DFT results

compound  space group  system  functional  result  experiment
Bi2PbTe4  #119  at p = 3 GPa  PBEsol  cell length a 6.143 Å; c 12.15 Å; ρ 8.222 g cm⁻³; avg. NN distance r_NN 3.045 Å  Bi2PbTe4 (trigonal, R-3m) at ambient pressure: density 7.93 g/cm³ (X-ray density)
CoPtGeSi  Pm  -  PBE  shortest Ge nearest-neighbour distance 2.383 Å; distance from germanium to the furthest atom in its first coordination sphere 2.853 Å  -
Co6Cu4SO12  #42  -  r2SCAN  total magnetic moment per atom 0.00 Bohr magnetons per atom  -
lanthanum vanadite  #221  -  LDA  electronic density of states near the Fermi level (within about 0.2 eV) 0.532 states/eV per atom; spin polarization around the Fermi energy 22.29 %; highest spin moment of any atom 0.524 Bohr magnetons  LaVO3 (distorted perovskite): ordered moment 1.3 μB (for V, 4.2 K, neutron diffraction)
GeSi2  Cm  -2% uniaxial strain along [100]  Tersoff (force field)  volume 20.6 Å³/atom  -
AlVO2Se2  Cmmm  -  PW91  electronic density of states near the Fermi level (within about 0.2 eV) 0.598 states/eV per atom; spin polarization around the Fermi energy 67.15 %; highest spin moment of any atom 1.463 Bohr magnetons  -
cupric oxide  #64  (001) plane strained biaxially by +2.4%, remaining dimensions unchanged  rev-vdW-DF2  electronic density of states near the Fermi level (within about 0.2 eV) 0.787 states/eV per atom; strain energy 9.216 meV atom⁻¹; mean in-plane normal stress in the tension-positive convention 5.736 GPa  -
Sn2AlTaO6  P4/mmm  -  PET-OMat-S (machine-learned potential)  volume 12.3 Å³/atom  -
W3NbO8  #65  same cell size and shape as NbV3O8  PBEsol  avg. NN distance r_NN 1.903 Å; average distance from the W site to its 6 nearest neighbors 1.945 Å  -
B2NP  #12  -  rev-vdW-DF2  harmonic mean of the directional hole effective masses 0.522 m_e  -
Co7Si4  P-6m2  spins ferromagnetic  PBE  total magnetic moment per atom 0.20 Bohr magnetons per atom  -
InAg3O2  R-3m  at 7.5 GPa  PBEsol  lowest zone-centre optic mode frequency (negative when imaginary) 35.17 cm^-1  -